{"compound": "Hf5AlSn2", "space_group": "I4/mcm", "method": "r2SCAN", "elastic stiffness constant C11 [GPa]": 233, "elastic stiffness constant C12 [GPa]": 97.6, "elastic stiffness constant C13 [GPa]": 61.2, "elastic stiffness constant C33 [GPa]": 207, "elastic stiffness constant C44 [GPa]": 38.4, "elastic stiffness constant C66 [GPa]": 77.2}
{"compound": "YBiCr2O6", "space_group": "R3, rhombohedral", "method": "r²SCAN+U", "elastic stiffness constant C15 [GPa]": 1.5}